PBEsol+DMFT predicts that the Cd(Ca) defect in orthorhombic CaMgNi₂In₄ [Amm2, orthorhombic] (1 in 4) has a largest long-lived d-shell local moment in the paramagnetic state of 0.040 μB and a highest instantaneous on-site magnetic moment of the d electrons of 0.936 μB.
PBEsol+DMFT gives the Va(Cr)⁰ defect (site 1 of 2) in rhombohedral Cr₄BiSe₈ [R-3m, rhombohedral] (26-atom cell) a largest long-lived d-shell local moment in the paramagnetic state of 3.182 μB and a highest instantaneous on-site magnetic moment of the d electrons of 3.423 μB.
PBEsol+DMFT predicts that the O(N) defect in hexagonal MgTi₄InN₂ [P-6m2, hexagonal] (1 in 8) has a largest long-lived d-shell local moment in the paramagnetic state of 0.187 μB and a highest instantaneous on-site magnetic moment of the d electrons of 1.607 μB.
PBEsol+DMFT predicts that hexagonal La₂CrAl₃ [P6₃/mmc, hexagonal] has a largest long-lived d-shell local moment in the paramagnetic state of 4.031 μB and a highest instantaneous on-site magnetic moment of the d electrons of 4.172 μB.
PBEsol+DMFT predicts that the (111) surface of Sc2CrH6 [Fm-3m] (3.7 Å film) has a largest long-lived d-shell local moment in the paramagnetic state of 0.060 μB and a highest instantaneous on-site magnetic moment of the d electrons of 1.639 μB.
PBEsol+DMFT predicts that trigonal CoAg₄Cu₃ [P3m1, trigonal] (remark: doubtful: the result may have an error that comes from the set-up or the analysis) has a largest long-lived d-shell local moment in the paramagnetic state of 1.428 μB and a highest instantaneous on-site magnetic moment of the d electrons of 1.768 μB.
PBEsol+DMFT gives the Te(Ge) defect in orthorhombic copper germanate (1 in 6) (remark: not the ground state) a largest long-lived d-shell local moment in the paramagnetic state of 0.907 μB and a highest instantaneous on-site magnetic moment of the d electrons of 0.963 μB.
PBEsol+DMFT predicts that the Ga(Si) defect (next to 3 Ge, 3 Mo, 2 Si and 1 Ta) in monoclinic TaMo₃Ge₄Si₄ [Pm, monoclinic] (25% Ga) has a largest long-lived d-shell local moment in the paramagnetic state of 0.110 μB and a highest instantaneous on-site magnetic moment of the d electrons of 1.741 μB.